Calculated properties

[r2SCAN+U] Ti₄Cu₄La₄Ba₄O₂₃ [P4/mmm]: highest magnetic moment on any atom = 0.54 μ_B, volume magnetization μ0M = 0.00 T, absolute value of the spin polarization at EF = 0.00 %, lowest energy among non-FM spin configurations, referenced to FM = -36.9 meV per magnetic atom
[r²SCAN] Ru₄Pb₃O₁₃ [Pmma]: highest magnetic moment on any atom = 1.08 μ_B, volume magnetization μ0M = 0.00 T